## Mn15MgSr8Sb16 (space group Cm, no. 8)
r2SCAN+rVV10 results
maximum local magnetic moment: 4.30 μ_B
saturation magnetisation μ_0M_s: 0.05 T
energy of the lowest non-ferromagnetic order relative to the ferromagnetic state: -215 meV per magnetic atom